First-principles data

Pd3Nb3Ti3ZrHf2 [Cmm2] was studied in optB86b-vdW, where its N(E) within ~0.4 eV of EF equals 0.990 states/eV per atom.
Ge5Si [P21] was studied in PBEsol, where its minimum optical phonon frequency ω_min at the Γ point (imaginary modes negative) equals 51.87 cm^-1.
Na3Sr3AsSb2 [P-62m] (at 4.5 GPa) was studied in r2SCAN, where its length of lattice vector a equals 7.823 angstrom, its c-axis lattice parameter equals 4.638 angstrom, its mass density equals 4.393 g cm⁻³, its mean NN distance equals 3.050 angstrom, its distance from sodium to the closest atom in its first coordination shell equals 2.948 angstrom and its longest Na bond length in the first coordination shell equals 3.662 angstrom.
Rh5Ge3 [Cmmm] (on the lattice of Rh5Sn3) was studied in HSE06, where its calculated energy gap equals 0.00 eV. As measured, unstrained Rh5Ge3 (Pbam) has a band gap of 0 eV (a metal, no gap).